Computed values

Q: What does GGA-PBE give for scheelite NaReO4 (remark: doubtful)?
A: The orientationally averaged effective hole mass (harmonic average) is 4.083 mₑ.

Q: What does LDA give for IF3 (Cmc21, No. 36) (remark: doubtful)?
A: The CBM effective mass is 2.03 mₑ.

Q: What does Stillinger-Weber (force field) give for Cd4Hg4S7Se (Pm) (+0.5% biaxial strain in the (001) plane)?
A: The E_strained − E_unstrained is 0.454 meV atom⁻¹ and the average in-plane stress (tensile positive) is 0.562 GPa.

Task: estimate the GGA-PBE result for ordered CsCl0.5Br0.5 (R-3m, No. 166).
Answer: volume per atom 47.3 Å³ per atom